First-principles data

bare Ru(0001) surface, surface Ru atom (bonded to 9 Ru, and to F and Mo of the adsorbate; level with the adsorbate-free surface's top heavy atom) beside intact adsorbed MoF6, 0.99 nm⁻² coverage; r²SCAN ΔSCF on r²SCAN+rVV10 geometries (remark: its lab check passed, but had no case like this; at best metastable, as a reacted form is lower); Ru 3d5/2 core-level binding energy relative to E<sub>F</sub> (calibrated against one experimental peak) 279.96 eV; Ru 3d5/2 core-level shift with respect to the substrate line -0.04 eV; ΔBE_initial(Ru 3d5/2) vs. substrate peak -0.07 eV; ΔBE_final(Ru 3d5/2) vs. substrate peak 0.03 eV